Computed values

When W3Re in Immm is calculated with GGA-PBEsol, the lattice constant a is 3.138 Å, the lattice constant b is 4.437 Å, the lattice constant c is 8.875 Å, the density is 19.82 g/cm³, the mean distance to the nearest neighbour is 2.704 Å and the shortest distance from Re to its first shell of neighbours is 2.717 Å.
We ran PBE+D3(BJ) on VMoS3Te in P3m1, no. 156 and found that its density of states within about 0.2 eV of the Fermi level is 0.416 states/eV per atom, its spin polarisation near the Fermi level is -48.48 % and its largest spin moment on one atom is 0.602 μB.
We ran GGA-PBE on ZrNbW2N4 in Pmm2 (-0.5% biaxial strain in the (001) plane) and found that its calculated band gap is 0.0 eV.
When 1T-HfSe2 in P-3m1 is calculated with PET-OMAD-S+D3(BJ) (machine-learned potential), the elastic constant C44 is 25.50 GPa and the Poisson's ratio (Hill average) is 0.199.
We ran SevenNet-l3i5 (machine-learned potential) on ordered Si0.5Sn0.5 in R-3m, no. 166 and found that its volume is 28 Å³ per atom.
When wurtzite MgTe (+3% strain along the [1-100] axis, no transverse cell relaxation) is calculated with LDA, the calculated smallest direct gap is 2.084 eV. In the lab, unstrained MgTe (β, wurtzite, P63mc) shows a band gap of 3.49 eV (direct).
We ran SevenNet-0 (machine-learned potential) on Bi2In2Pd3 in C2/m, no. 12 and found that its bulk modulus is 79 GPa.
When RuPb2TaO6 in Fm-3m (-3% biaxial strain in the (111) plane) is calculated with GGA-PBE, the volume is 13 Å³ per atom.
When O3-ScNaO2 is calculated with GGA-PBEsol, the mean electron effective mass is 1.10 electron masses.
When AlGa3NAs3 in Pm, no. 6 is calculated with LDA, the density of states within about 0.2 eV of the Fermi level is 0.039 states/eV per atom.
When Sc2YN3 in Immm, no. 71 is calculated with mBJ, the calculated smallest direct gap is 1.472 eV.
We ran r²SCAN on a sheet of CoCl2 (remark: without LO-TO splitting) and found that its highest zone-center phonon frequency is 266 cm⁻¹.